Task: estimate the HSE06 result for an O vacancy near the interface of amorphous HfO2 on amorphous In3GaZn2O8 (3.9 Å into the amorphous In3GaZn2O8 from interface 2, at a site bonded to 4 In) (remark: one site in one model; one charge is only metastable; the glass itself may hold the carrier; the defect moves or rebonds away from this site; not converged with the cell's size; a lower structure may be missing; this method missed its lab check).
Answer: E_t − E_v (+2/0), a-In3GaZn2O8 2.98 eV, trap level (+2/0) below E_C of a-In3GaZn2O8 -0.71 eV, E_t − E_v (+2/0), a-HfO2 3.09 eV and trap level (+2/0) below E_C of a-HfO2 2.46 eV

Q: What does TASK give for O-vacancy defect near the interface of an amorphous Al2O3 film on amorphous In3GaZn2O8 (at a depth of 0.4 Å in amorphous In3GaZn2O8 from interface 1) (remark: one site in one model; the glass itself may hold the carrier; a lower structure may be missing; the same calculation in HSE06 missed its lab check)?
A: The E_t − E_v (+2/0), a-In3GaZn2O8 is 2.05 eV.